Within RPBE, ordered Sn0.5Ge0.5O2 (001) (space group P2_1/c, no. 14) (9.8 Å thick layer) is found to have an electron affinity of 6.41 eV. Within r²SCAN, a neutral lithium interstitial defect (Li_i) in rocksalt tin telluride (space group Fm-3m, no. 225) (32-atom cell, Sn-rich growth conditions) is found to have a defect formation energy of -0.25 eV. The (11-20) surface of InGaSb2 (space group P3m1) (11.1 Å film) was studied in GGA-PBE, where its ionization energy equals 4.62 eV. The neutral titanium self-interstitial (Ti_i) in TiSn2S4Se2 (space group P3m1, no. 156) (supercell of 36 atoms) was studied in DFT-LDA (remark: doubtful: the moment doesn't fit the electron count, so bands are partly filled on this k-mesh), where its net spin moment of the cell equals 0.625 μB and its largest spin moment on one atom equals 0.175 μB.